The Sc–Ge complex (Sc_Al–Ge_Al) in wurtzite AlN (charge 0, spin 1/2, about C1 symmetry, nucleus: Al with 4 N at 1.88 to 1.89 Å, 3.17 Å from the atom with the most spin) was studied in DD-PBE0 on HSE06 geometries (remark: this charge is never the stable one), where its ²⁷Al quadrupolar coupling constant equals 1.70 MHz and its spin-up minus spin-down electron count in the atom's Voronoi cell equals 0.013 electrons.
Within DD-PBE0 on HSE06 geometries, Si on Al's site next to Si on Al's site in θ-Al2O3 (C2/m) (charge -1, spin 1/2, on the Al site with 4 O at a mean 1.77 Å and the Al site with 6 O at a mean 1.93 Å, about Cs symmetry, nucleus: Al with 6 O at 1.82 to 2.05 Å, 4.78 Å from the atom with the most spin) (remark: this charge is never the stable one) is found to have a ²⁷Al quadrupolar coupling constant of 5.13 MHz and a spin-up minus spin-down electron count in the atom's Voronoi cell of 0.007 electrons.